According to r²SCAN+rVV10, orthorhombic NiSi(001) deposited on orthorhombic Si2CN4(100) has a shortest distance across of 1.74 Å and an interface dipole of -0.46 eV. According to r²SCAN+rVV10, NiAl(110)/NbB(010) (CrB structure) has a work of separation of 3.80 J/m², a work of adhesion (at most twice the metal's surface energy) of 3.80 J/m², a contact angle of 25 degrees and a spacing of 2.13 Å. At the r²SCAN+rVV10 level, orthorhombic Cu3Sn(100) deposited on rhombohedral InGaZnO4(11-20) shows a shortest distance across of 2.07 Å and an interface dipole of 0.22 eV. At the r²SCAN+rVV10 with HSE06 band edges level, Sn(100) on C(001) (diamond structure) shows an electron barrier of 4.37 eV. According to r²SCAN+rVV10, tetragonal MgF2(100) deposited on cubic ScN(100) has a work of separation of 0.69 J/m², a shortest distance across of 2.16 Å and an interface dipole of 1.07 eV. At the r²SCAN+rVV10 level, the NbSeS bilayer (remark: this method failed a lab check: work of separation) shows a work of separation of 0.392 J/m². At the r²SCAN+rVV10 level, α2-Ti3Al(20-21) deposited on tetragonal Cu2ZnSiTe4(103) (remark: this method failed a lab check: work of separation) shows a work of separation of 2.39 J/m². At the r²SCAN+rVV10 level, tetragonal Ga2AsP(100) [zincblende (110)] deposited on tetragonal CuGaSe2(110) shows a work of separation of 1.56 J/m², a shortest distance across of 2.21 Å and an interface dipole of -0.04 eV. According to r²SCAN+rVV10, tetragonal CuInSe2(110) deposited on tetragonal ZnGeAs2(110) (remark: not checked against measurements) has a valence offset (film less substrate) of -0.05 eV and a conduction offset (film less substrate) of -0.63 eV. According to r²SCAN+rVV10, cubic InSb(110) deposited on chalcopyrite AgInTe2(110) (remark: not checked against measurements) has a valence offset (film less substrate) of 0.30 eV and a conduction offset (film less substrate) of -0.21 eV. At the r²SCAN+rVV10 with HSE06 band edges level, a film of hexagonal Ru(0001) on orthorhombic MgB7(011) (remark: this method failed a lab check: a barrier's change between two metals on one substrate) shows an electron barrier of 1.13 eV and a hole barrier of 1.03 eV. According to r²SCAN+rVV10, tetragonal FePt(001) deposited on cubic InP(100) has a shortest distance across of 2.31 Å and an interface dipole of -1.30 eV. At the HSE06 + spin-orbit coupling level, the interface of Hg0.4375Cd0.5625S with ZnSe on GaAs(001) shows an electron barrier from the first layer into the second of 1.320 eV, a hole barrier from the first layer into the second of -0.191 eV, a computed first layer's gap of 1.189 eV and a computed second layer's gap of 2.318 eV. At the r²SCAN+rVV10 with HSE06 band edges level, R-3c LaCuO3(01-12) on P-3m1 Mg3Sb2(0001) (remark: this method failed a lab check: a barrier's change between two metals on one substrate) shows an electron barrier of 0.67 eV and a hole barrier of -0.16 eV. According to r²SCAN, interfacial Cu_i in GaP/Si(001) (0.84 × 10¹⁴ atoms per square centimeter) has a segregation energy (from the interior of Si) of 0.00 eV and a segregation energy (from the interior of GaP) of -0.77 eV. According to r²SCAN+rVV10 with HSE06 band edges, orthorhombic BaPdS2(110) deposited on monoclinic PbTi3O7(001) has a valence offset (film less substrate) of 1.50 eV and a conduction offset (film less substrate) of -0.58 eV. At the r²SCAN level, substitutional Se on Ge or Si sites at the Si0.5Ge0.5/Si(111) interface (0.65 × 10¹⁴ atoms per square centimeter) (remark: the alloy is an ordered stand-in) shows a segregation energy (from the interior of Si) of 0.01 eV and a segregation energy (from the interior of Si0.5Ge0.5) of -0.02 eV. According to r²SCAN+rVV10, rhombohedral GeTe(11-20) deposited on rhombohedral CuInO2(01-12) has a work of separation of 0.79 J/m², a shortest distance across of 2.02 Å and an interface dipole of 0.39 eV. According to r²SCAN, the Pt/GaN interface with Pt(311) ∥ GaN(10-10) (remark: an idealized interface; this method failed its lab check on Si and Ge) has an electron barrier of 1.44 eV and a hole barrier of 0.92 eV. At the r²SCAN+rVV10 with HSE06 band edges level, TiN(001) on Zr-ended CaZrO3(010) (orthorhombic perovskite structure) shows an electron barrier of 1.40 eV. At the r²SCAN+rVV10 level, Cu(001)/Si2N2O(010) (sinoite structure) shows a spacing of 1.71 Å. Experimentally, Pt on Ga2O3 (β) has a Schottky barrier for electrons of 1.2 eV (single crystal, n-type, unintentionally doped). At the r²SCAN+rVV10 with HSE06 band edges level, Pt(111) on Ga2O3(010) (β-gallia structure) shows an electron barrier of 1.64 eV. At the r²SCAN+rVV10 level, Mg(0001)/Ti-terminated Ti3SiC2(0001) (312 MAX structure) shows a work of separation of 2.61 J/m², a work of adhesion (at most twice the metal's surface energy) of 1.33 J/m², a contact angle of 0 degrees and a spacing of 2.65 Å. According to r²SCAN+rVV10, Os(0001)/PtSi(111) (MnP structure) has a spacing of 2.12 Å. At the r²SCAN+rVV10 level, the 1L GeS/PdBi2 interface shows a unrelaxed work of separation of 0.409 J/m², a spacing of 3.273 Å, a work function of the contact of 3.855 eV and a change of vacuum level on adding the sheet of 0.237 eV. At the r²SCAN level, crystalline V deposited on a-Al2O3 (remark: a learned potential made the glass) shows a work function of the parted electrode of 4.658 eV and a unrelaxed work of separation of 3.234 J/m². At the r²SCAN+rVV10 with HSE06 band edges level, P-4m2 InGaSb2(100) [zincblende (110)] on P-4m2 CdZnTe2(112) [zincblende (110)], fit 4 (remark: not checked against measurements) shows a valence offset (film less substrate) of 0.78 eV and a conduction offset (film less substrate) of -0.64 eV. According to r²SCAN+rVV10 with HSE06 band edges, Fd-3m HfW2(110) on Cc Cu2GeS3(010) (remark: this method failed a lab check: a barrier's change between two metals on one substrate) has an electron barrier of 0.23 eV and a hole barrier of 1.00 eV. According to r²SCAN+rVV10, monoclinic Al2Ge2O7(100) deposited on tetragonal Ca3BN3(110) has a work of separation of 1.15 J/m², a shortest distance across of 1.89 Å and an interface dipole of 3.83 eV. According to HSE06, tetragonal ZnSnAs2(100) deposited on tetragonal InGaP2(001) [zincblende (100)], fit 4 (remark: not checked against measurements) has a valence offset (film less substrate) of 0.48 eV and a conduction offset (film less substrate) of -0.66 eV. According to r²SCAN, crystalline V3HfN4 deposited on a-HfSiO4 (remark: a learned potential made the glass) has a work function of the parted electrode of 3.027 eV and a unrelaxed work of separation of 1.301 J/m². At the r²SCAN+rVV10 with HSE06 band edges level, P21/c As2S3(010) on Pbam PbZrO3(100) shows a valence offset (film less substrate) of 0.28 eV and a conduction offset (film less substrate) of -0.55 eV.